Computed values

Calculations on Hf4PdCu in No. 65 with r2SCAN, with independent particles yield a film's extinction coefficient k at 248 nm of 2.08 and a film's refractive index n at 248 nm of 2.14. Calculations on Fe(SCN)2 in No. 12 with r2SCAN with the gap of HSE06, with independent particles yield a film's extinction coefficient k at 248 nm of 0.36 and a film's refractive index n at 248 nm of 2.25. With r2SCAN, with independent particles, we obtain for Ta2Ru5SiB2 in No. 127 a film's extinction coefficient k at 248 nm of 2.89 and a film's refractive index n at 248 nm of 2.64. Calculations on cobaltite (CoAsS) with r2SCAN with the gap of HSE06, with independent particles yield a film's extinction coefficient k at 248 nm of 2.78 and a film's refractive index n at 248 nm of 2.69. With r2SCAN+rVV10, with independent particles, we obtain for Y6C2N in No. 12 a film's extinction coefficient k at 248 nm of 1.36 and a film's refractive index n at 248 nm of 1.89. Calculations on AuIrTe4 in No. 10 with r2SCAN+rVV10, with independent particles yield a film's extinction coefficient k at 248 nm of 2.32 and a film's refractive index n at 248 nm of 1.75. With r2SCAN+rVV10, with independent particles, we obtain for PbSi3Te4 in Pm-3m a film's extinction coefficient k at 248 nm of 1.78 and a film's refractive index n at 248 nm of 0.53. With r2SCAN, with independent particles, we obtain for Ca3Bi4 in No. 63 a film's extinction coefficient k at 248 nm of 2.24 and a film's refractive index n at 248 nm of 1.51. With r2SCAN, with independent particles, we obtain for Ca2Ir2O7 in Fd-3m a film's extinction coefficient k at 248 nm of 1.08 and a film's refractive index n at 248 nm of 1.77. Calculations on NiTeO4 in No. 14 with r2SCAN+U with the gap of HSE06, with independent particles yield a film's extinction coefficient k at 248 nm of 0.51 and a film's refractive index n at 248 nm of 2.30. Calculations on LaIn5 in No. 123 with r2SCAN, with independent particles yield a film's extinction coefficient k at 248 nm of 2.48 and a film's refractive index n at 248 nm of 0.87. With r2SCAN+rVV10 with the gap of HSE06, with independent particles, we obtain for Ag2CdGeTe3Se in No. 8 a film's extinction coefficient k at 248 nm of 1.83 and a film's refractive index n at 248 nm of 2.46. Calculations on FeAlTiO5 in No. 36 with r2SCAN+U with the gap of HSE06, with independent particles yield a film's extinction coefficient k at 248 nm of 0.63 and a film's refractive index n at 248 nm of 2.70. Calculations on Sr3FeWO7 in No. 107 with r2SCAN+U with the gap of HSE06, with independent particles yield a film's extinction coefficient k at 248 nm of 0.99 and a film's refractive index n at 248 nm of 2.29. With r2SCAN, with independent particles, we obtain for Fe2Be3B in No. 166 a film's extinction coefficient k at 248 nm of 1.90 and a film's refractive index n at 248 nm of 2.12. Calculations on Ba5Cd2Sb4O2 in C2/m with r2SCAN+rVV10 with the gap of HSE06, with independent particles yield a film's extinction coefficient k at 248 nm of 2.26 and a film's refractive index n at 248 nm of 1.79. With r2SCAN+U with the gap of HSE06, with independent particles, we obtain for La3MoO6 in No. 148 a film's extinction coefficient k at 248 nm of 0.22 and a film's refractive index n at 248 nm of 2.60. With r2SCAN, with independent particles, we obtain for ZnMn2S4 in Fd-3m a film's extinction coefficient k at 248 nm of 1.40 and a film's refractive index n at 248 nm of 2.12. Calculations on V in Im-3m with r2SCAN, with independent particles yield a film's extinction coefficient k at 248 nm of 3.68 and a film's refractive index n at 248 nm of 1.03. Calculations on triclinic CuWO4 with r2SCAN with the gap of HSE06, with independent particles yield a film's extinction coefficient k at 248 nm of 0.26 and a film's refractive index n at 248 nm of 2.52. With r2SCAN with the gap of HSE06, with independent particles, we obtain for 10H-SiC in No. 156 a film's extinction coefficient k at 248 nm of 0.09 and a film's refractive index n at 248 nm of 3.14. Calculations on Sr3Cu4As4 in Immm with r2SCAN, with independent particles yield a film's extinction coefficient k at 248 nm of 2.03 and a film's refractive index n at 248 nm of 2.09. With r2SCAN, with independent particles, we obtain for Cu a film's extinction coefficient k at 248 nm of 1.86 and a film's refractive index n at 248 nm of 1.82. Calculations on Y3ZrPd12 in P4/mmm with r2SCAN, with independent particles yield a film's extinction coefficient k at 248 nm of 2.69 and a film's refractive index n at 248 nm of 1.74. With r2SCAN with the gap of HSE06, with independent particles, we obtain for Tb(CN2)F in No. 63 a film's extinction coefficient k at 248 nm of 0.02 and a film's refractive index n at 248 nm of 2.37. With r2SCAN, with independent particles, we obtain for TiW2Si6 in No. 21 a film's extinction coefficient k at 248 nm of 3.07 and a film's refractive index n at 248 nm of 3.81. With r2SCAN+rVV10, with independent particles, we obtain for SrHg2In2 in No. 139 a film's extinction coefficient k at 248 nm of 2.35 and a film's refractive index n at 248 nm of 0.71. With r2SCAN, with independent particles, we obtain for A15 V3As in Pm-3n a film's extinction coefficient k at 248 nm of 2.36 and a film's refractive index n at 248 nm of 2.03. With r2SCAN, with independent particles, we obtain for Tl5PbBi2 in No. 55 a film's extinction coefficient k at 248 nm of 2.46 and a film's refractive index n at 248 nm of 0.75. With r2SCAN, with independent particles, we obtain for Cu7Ag in No. 225 a film's extinction coefficient k at 248 nm of 2.20 and a film's refractive index n at 248 nm of 1.46. Calculations on CaHoFe2O6 in No. 31 with r2SCAN with the gap of HSE06, with independent particles yield a film's extinction coefficient k at 248 nm of 1.18 and a film's refractive index n at 248 nm of 1.57. With r2SCAN, with independent particles, we obtain for Fe4CoAl2 in No. 166 a film's extinction coefficient k at 248 nm of 1.98 and a film's refractive index n at 248 nm of 1.71.